Calculated properties

formula & space group & method & remark & energy of mixing from Co3PdSi4 and Co3PtSi4 in the R3 structure [meV/atom] \\
\hline
PtPdCo₆Si₈ & R3, rhombohedral & DFT (PBEsol) & doubtful: it includes the strain energy of another functional's geometry & -0.421 \\